First-principles data

[DFT (r2SCAN)] Na6P4O10·4H2O (P-1): static dielectric constant ε0 = 6.2
[DFT (r2SCAN)] HgBeSe2 (I-42d): static dielectric constant ε0 = 15.5
[r²SCAN+U+rVV10 and HSE06] (VO)2F4·3H2O (C2/c): static dielectric constant ε0 = 5.7
[r²SCAN and HSE06] Na2RuO3 (C2/c): static dielectric constant ε0 = 10.8
[PBEsol+U] NaEu(C2O4)(SO3)·3H2O (P-1): static dielectric constant ε0 = 6.3
[r²SCAN and r²SCAN+rVV10] CuInTeS (Cc): static dielectric constant ε0 = 13.5
[DFT (r2SCAN)] DyBi2O4I (P4/mmm): static dielectric constant ε0 = 25.0
[PBEsol+U] ilmenite-type MnGeO3 (R-3): static dielectric constant ε0 = 13.7
[r²SCAN and r²SCAN+rVV10] ordered ZnTe0.5Se0.5 (R3m): static dielectric constant ε0 = 10.1
[DFT (r2SCAN)] Mg3Al2N4 (C2/c): static dielectric constant ε0 = 15.2
[DFT (r2SCAN)] magnesium orthogermanate (Imma): static dielectric constant ε0 = 9.3
[r²SCAN+U and HSE06] Cu2Co(AsO4)2 (P-1): static dielectric constant ε0 = 9.2
[r²SCAN+U and HSE06] AlCrO3 (R-3): static dielectric constant ε0 = 10.1
[DFT (r2SCAN)] NaNd3GeS7 (P63): static dielectric constant ε0 = 15.4
[r²SCAN and r²SCAN+rVV10] 1T-PtS2 (P-3m1): static dielectric constant ε0 = 16.2
[DFT (r2SCAN)] CuPt2S4 (P2/m): static dielectric constant ε0 = 17.9